Relaxed structures from a DFT study of F on O's site next to Y on Zr's site in ZrSiO4 (I41/amd)

They can include metastable forms, forms that only their symmetry keeps from distorting, and reference structures, such as a clean host or a free molecule. Many lattices were held, and may come from another functional. Learned potentials proposed many of the starting structures, and made any amorphous part.

A supercell with the defect (1 F, 119 O, 30 Si, 1 Y and 29 Zr atoms, charge +1, net moment 1 μB), relaxed in HSE06:
180
Lattice="-9.9342 3.3114 -8.982 3.3114 9.9342 8.982 9.9342 -3.3114 -8.982" pbc="T T T"
O -0.022 0.423 -16.793
Si -0.016 1.641 -15.712
O -1.236 1.646 -14.638
O 1.197 1.639 -14.632
Zr -3.315 1.693 -14.223
O 3.303 -0.44 -13.813
O -0.011 3.746 -13.138
Zr -0.005 1.659 -12.719
O -4.528 1.645 -12.31
O -2.105 1.645 -12.307
O 2.089 1.655 -12.3
O 2.09 4.958 -11.648
Zr 6.625 -1.64 -11.243
Si -3.317 1.662 -11.223
Si 3.308 1.656 -11.224
Zr -0.007 4.973 -11.228
O 0.003 0.446 -10.817
O -6.621 2.863 -10.812
O -0.008 2.879 -10.802
O -3.319 2.881 -10.153
O 3.315 0.438 -10.149
O 3.304 2.871 -10.143
O 3.315 7.047 -10.138
Si -0.002 1.658 -9.73
Si 6.62 1.665 -9.73
Zr -3.317 4.974 -9.736
Zr 3.3 4.958 -9.723
O 5.406 -1.633 -9.324
O 7.837 -1.64 -9.317
O -5.438 5.009 -9.337
O -1.23 5.004 -9.33
O 1.211 5 -9.329
O 5.404 4.97 -9.306
O -1.227 1.628 -8.664
O 1.219 1.63 -8.659
O 5.403 1.664 -8.652
O 1.215 8.318 -8.682
Si -0.009 4.996 -8.252
Si 6.619 -1.619 -8.248
Zr -3.312 1.669 -8.233
Zr 3.306 1.652 -8.23
Si -6.645 4.976 -8.241
Zr 3.324 8.262 -8.241
O 3.321 -0.445 -7.817
O -3.349 3.764 -7.829
O 3.306 3.752 -7.801
O -3.348 6.192 -7.828
O 3.314 6.183 -7.806
O -0.01 3.711 -7.262
O 6.621 -0.42 -7.153
O -6.64 3.752 -7.173
O 6.643 3.759 -7.157
O -6.66 6.191 -7.165
O -0.006 6.241 -7.194
O 6.641 6.193 -7.159
Zr 0 8.34 -6.858
Zr 0.001 1.626 -6.751
Zr 6.612 1.676 -6.738
Si -3.379 4.977 -6.743
Si 3.342 4.97 -6.725
O 2.098 1.642 -6.321
O -4.532 1.668 -6.321
O -2.099 1.659 -6.333
O 4.529 1.659 -6.315
O 8.713 1.656 -6.307
O -2.053 8.239 -6.307
O -4.509 8.275 -6.335
O 2.052 8.251 -6.307
O 4.506 8.279 -6.327
O -4.601 4.975 -5.674
O 4.59 4.972 -5.674
O 8.737 4.979 -5.655
O -2.201 4.983 -5.641
O 2.182 4.99 -5.59
Y -0.032 4.839 -5.299
Zr 6.667 4.974 -5.25
Si -3.31 1.664 -5.248
Si 3.311 1.655 -5.239
Si 9.93 1.654 -5.226
Zr -6.652 4.962 -5.239
Si -3.295 8.271 -5.249
Si 3.292 8.283 -5.247
O -0.004 9.476 -4.863
O -0.002 0.345 -4.803
O 6.61 0.448 -4.816
O 0.007 2.738 -4.849
O 6.625 2.882 -4.823
O -6.625 7.051 -4.822
O 6.619 7.062 -4.823
F 0.063 7.08 -4.622
O 3.309 0.431 -4.162
O -3.308 2.878 -4.164
O 3.325 2.867 -4.151
O 9.931 2.874 -4.157
O -3.311 7.065 -4.158
O 3.304 7.071 -4.158
O -3.299 9.49 -4.173
O 3.295 9.498 -4.169
Zr -3.333 4.974 -3.751
Zr 3.413 4.987 -3.782
Zr 9.957 4.974 -3.75
Si -0.003 1.567 -3.742
Si 6.614 1.669 -3.742
Si -6.628 8.263 -3.739
Si 6.628 8.281 -3.75
Si 0.007 8.434 -3.657
O -5.41 4.968 -3.321
O -1.178 4.992 -3.275
O 5.429 4.955 -3.318
O 7.858 4.979 -3.328
O 1.34 4.831 -3.065
O -1.214 1.622 -2.659
O 1.212 1.616 -2.66
O 5.393 1.676 -2.665
O 7.829 1.66 -2.667
O -5.411 8.27 -2.661
O -1.226 8.311 -2.656
O 5.413 8.288 -2.67
O 7.844 8.283 -2.674
O 1.232 8.325 -2.641
Zr 3.293 1.61 -2.256
Si 6.653 4.975 -2.245
Zr -3.336 8.279 -2.24
Zr 3.344 8.303 -2.24
Si -0.051 4.949 -2.143
O 3.184 3.799 -1.85
O 9.941 6.203 -1.854
O -3.302 3.763 -1.832
O 9.932 3.763 -1.84
O -3.312 6.193 -1.826
O 3.359 6.218 -1.83
O -3.31 10.367 -1.83
O 6.636 3.76 -1.17
O 6.623 6.192 -1.172
O -0.01 10.375 -1.165
O -0.041 3.728 -1.102
O -0.011 6.198 -1.127
Si 9.935 4.988 -0.786
Zr 6.632 8.287 -0.752
Zr -0.012 1.622 -0.739
Si 3.276 5.029 -0.739
Zr 0.003 8.291 -0.698
Si -3.309 11.58 -0.749
O 2.075 1.649 -0.34
O -2.093 8.282 -0.332
O 2.104 8.269 -0.325
O 4.54 8.287 -0.331
O 4.515 4.936 0.301
O -2.1 4.977 0.336
O 2.072 5.008 0.337
O 8.717 5.012 0.297
O -4.528 11.583 0.327
O -2.095 11.591 0.328
Zr 6.611 4.964 0.733
Si -3.307 8.286 0.747
Si 3.324 8.268 0.748
Zr -0.016 4.96 0.798
O -0.004 2.861 1.187
O 0.002 7.067 1.185
O 6.635 7.051 1.166
O 0.009 9.498 1.171
O 3.335 7.041 1.816
O 9.928 7.088 1.802
O 3.318 9.478 1.828
Si 6.631 8.271 2.24
Zr -3.313 11.596 2.241
Zr 3.309 4.953 2.257
Si 0.018 8.285 2.254
O 1.213 4.962 2.677
O 1.234 8.269 3.326
O 5.418 8.263 3.322
O 7.849 8.273 3.318
Zr 3.326 8.244 3.739
O 3.319 6.16 4.157
O 0.009 10.38 4.807
Zr 6.621 8.262 5.23
O 2.102 8.245 5.665
O 4.541 8.242 5.664
Si 3.32 8.253 6.736
O 3.322 9.473 7.813
